Calculated properties

tetragonal BeCu<sub>2</sub>SnTe<sub>4</sub> (I-4) | HSE06 hybrid DFT | calculated direct gap E<sub>g</sub>,dir: 1.108 eV | hole eff. mass (directional harmonic avg.): 0.219 m_0
SrSn3O4 (P-62c), on the lattice of BaSn3O4 | DD-r2SCANH+SOC | calculated direct gap E<sub>g</sub>,dir: 3.269 eV